Calculated properties

r2SCAN run on amorphous oxide of In and Ga in the atomic ratio 1:5, O atom (bonded to 1 In and 2 Ga; 3.05 Å from the defect) at interstitial H (charge +1; as a hydroxyl; nearest metals Ga at 2.3 Å, Ga at 2.5 Å, In at 2.5 Å, Ga at 2.6 Å and Ga at 3.0 Å) (remark: not checked against measurements; a learned potential made the glass; without the cell's charged background, about 0.2 eV higher per unit of positive charge; with the core hole its sign may differ) finished: initial-state O 1s core-level binding energy shift relative to the O average in the defect-free film = -0.17 eV, O 1s binding energy shift without final-state effects, relative to the same atom in the absence of the defect = -0.03 eV
r2SCAN run on amorphous In-Ga oxide (In:Ga = 2:1), O atom (bonded to 4 In; 3.04 Å from the defect) at an O vacancy (charge 0; the missing O was bonded to 2 In and 1 Ga; nearest metals Ga at 1.6 Å, In at 1.9 Å, In at 2.6 Å, Ga at 3.1 Å and In at 3.6 Å) (remark: not checked against measurements; a learned potential made the glass; with the core hole its sign may differ) finished: initial-state O 1s core-level binding energy shift relative to the O average in the defect-free film = 0.01 eV, O 1s binding energy shift without final-state effects, relative to the same atom in the absence of the defect = 0.15 eV
r2SCAN run on amorphous oxide of In and Zn in the atomic ratio 1:3, O atom (bonded to 4 Zn; 3.44 Å from the defect) at an O vacancy (charge +2; the missing O was bonded to 1 In and 3 Zn; nearest metals Zn at 2.1 Å, Zn at 2.1 Å, In at 2.5 Å, Zn at 2.8 Å and In at 3.3 Å) (remark: not checked against measurements; a learned potential made the glass; without the cell's charged background, about 0.2 eV higher per unit of positive charge; with the core hole its sign may differ) finished: initial-state O 1s core-level binding energy shift relative to the O average in the defect-free film = 0.23 eV, O 1s binding energy shift without final-state effects, relative to the same atom in the absence of the defect = 0.12 eV
r2SCAN run on amorphous Ga-Zn oxide (Ga:Zn = 2:1), O atom (neighbours Ga at 1.86 Å (which has 4 O), Ga at 1.87 Å (4 O), Ga at 1.92 Å (4 O); 3.98 Å from the defect) at an O vacancy holding one H (charge +1; as H on metal; the missing O was bonded to 2 Ga and 1 Zn; nearest metals Ga at 1.7 Å, Zn at 2.0 Å, Ga at 2.5 Å, Zn at 2.9 Å and Ga at 3.1 Å) (remark: not checked against measurements; a learned potential made the glass; includes a lasting rearrangement of the glass; without the cell's charged background, about 0.2 eV higher per unit of positive charge; with the core hole its sign may differ) finished: initial-state O 1s core-level binding energy shift relative to the O average in the defect-free film = 0.39 eV, O 1s binding energy shift without final-state effects, relative to the same atom in the absence of the defect = 0.74 eV